| Compound | Case | Theory | Remark | Result |
|---|---|---|---|---|
| 4H-SiC | copper interstitial (Cu_i), lowest formation energy configuration for each q | DFT-HSE06 | not checked against measurements | change in formation energy at a hydrostatic volume change of -1.5% (charge +1, Fermi level at the valence band top) 226 meV; change in formation energy at a hydrostatic volume change of +1.5% (charge +1, Fermi level at the valence band top) -216 meV; change in formation energy at -2% biaxial strain in the (001) plane (charge +1, Fermi level at the valence band top) 634 meV; change in formation energy at +2% biaxial strain in the (001) plane (charge +1, Fermi level at the valence band top) -426 meV; change in formation energy at -1% strain under uniaxial stress along [100] (charge +1, Fermi level at the valence band top) 174 meV; change in formation energy at +1% strain under uniaxial stress along [100] (charge +1, Fermi level at the valence band top) -69 meV |
| B_Ga at the 180° (21-30) domain wall in wurtzite GaN | IDB*, kink density 1 per 2.5 cells, wall displacement via kink migration, charge 0, wall coverage one defect per 87 Å² | LDA on r2SCAN+rVV10 geometries | not checked against measurements | barrier for the wall to step through the defect (easier direction) 1.107 eV; barrier for the wall to step through the defect (harder direction) 1.108 eV; highest overall climb for the wall to pass the defect (easier direction) 1.395 eV; highest overall climb for the wall to pass the defect (harder direction) 1.395 eV; barrier for the same area of wall without the defect 1.146 eV |
| monolayer SnSe in the SnS structure | subjected to +1% biaxial strain, after structural optimization of a polar input geometry | r2SCAN+rVV10 | not checked against measurements | 2D stress along the armchair axis (positive if tensile) 0.35 N/m; 2D stress along the zigzag axis (positive if tensile) 0.57 N/m |
| OH-terminated α-cristobalite SiO2(101) bearing 4.9 single Si–OH groups per square nanometer | O atom (in Cl2MoO; bonded to Mo) of the adsorbed product of the step O-MoOCl3* + H → O-MoOCl2* + HCl (earlier: MoOCl4 binds at O-H and loses Cl as HCl), surface concentration Γ = 0.61 nm⁻² | HSE06 ΔSCF on r2SCAN+rVV10 geometries | not checked against measurements; the product may have lower forms | core-level O 1s binding-energy shift (relative to O bonded to Mo in gaseous MoOCl4) -1.78 eV |